Calculated properties

[SevenNet-l3i5 (machine-learned potential)] CsGaCl₃ (P1̄, #2): Voigt–Reuss–Hill shear modulus = 2.92 GPa, Young's modulus (Voigt–Reuss–Hill average) = 7.66 GPa, Poisson's ratio (Hill) = 0.310, longitudinal wave velocity of the polycrystalline aggregate = 1.994 km s⁻¹, transverse wave speed cT in a polycrystalline solid = 1.046 km s⁻¹, θD from elastic constants = 103.2 K